First-principles data

DFT-HSE06 predicts that D022 TaPt3 (in the unit cell of VPt3) (remark: without LO-TO splitting) has a highest Γ-point phonon frequency of 190 cm⁻¹.
DFT-PBEsol predicts that rhombohedral MgCN2 [R-3m] (uniaxial strain ∥ [0001]: +1%) (remark: doubtful) has an average lattice thermal conductivity at room temperature of 24.07 W/(m·K) and a phonon thermal conductivity along the c-axis at room temperature of 27.94 W/(m·K).
MACE-MPA-0 (machine-learned potential) gives cubic HfRuIrAl [F-43m] (uniaxial strain ∥ [111]: +2%) a strain energy of 5.500 meV per atom and a longitudinal stress in uniaxial tension (+) or compression (−) of 5.575 GPa.
DFT-PBEsol gives wurtzite CdSe (+2% (10-10) biaxial strain) (remark: without LO-TO splitting) a highest Γ-point phonon frequency of 176 cm⁻¹.
TASK gives triclinic GaPOSe3 [P1] an effective mass of electrons of 1.00 m₀.
DFT-HSE06 predicts that monoclinic ordered BeZn1.5Cd0.5SeTe2 [C2] (uniaxial strain ∥ [100]: -2%) has an a-axis length of 5.750 Å, a cell length b of 17.99 Å, a c lattice constant of 5.907 Å, a crystallographic density Dx of 5.407 g/cc, a nearest-neighbor distance averaged over all atoms of 2.495 Å and a minimum first-shell distance around Be of 2.345 Å.
DFT-HSE06 gives orthorhombic InSe [Pnnm] a V/N of 28.1 Å3/atom.
DFT-PBEsol predicts that LiNbSe3 [R3c] has a ΔEf of -0.76 eV atom⁻¹.
DFT-r2SCAN gives tetragonal K2MgGeSe4 [I-42m] (+2.4% (110) biaxial strain) a strain energy of 5.429 meV per atom and an average in-plane stress (tensile positive) of 1.290 GPa.
DFT-HSE06 predicts that tetragonal RbKCaH4 [I4mm] has a frequency of the lowest Γ-point optical mode (negative values denote imaginary frequencies) of 62.82 cm⁻¹.
PET-OMAD-S (machine-learned potential) gives cubic ScAlRu2 [Fm-3m] a GH of 67.58 GPa, an aggregate Young's modulus Y (VRH) of 178.7 GPa, a highest zone-center phonon frequency of the computed cell of 304.4 cm⁻¹, an excess enthalpy over a mechanical mixture of Pm-3m ScRu and Pm-3m AlRu of 21.94 meV per atom, a Poisson's ratio from the Hill-averaged bulk and shear moduli of 0.322 and a longitudinal wave speed cL in a polycrystal of 5.727 km s⁻¹.
CHGNet 0.3.0 (machine-learned potential) predicts that orthorhombic Ca2MnO3 [Immm] has a frequency of the lowest Γ-point optical mode (negative values denote imaginary frequencies) of -82.17 cm⁻¹.